{"compound": "InBiNa₂Te₄", "space_group": "R3̄m", "method": "HSE06", "calculated band gap [eV]": 0.83}
{"compound": "Tm₂BaO₄", "space_group": "Cmcm", "method": "r2SCAN", "remark": "4f levels left out", "calculated band gap [eV]": 3.45}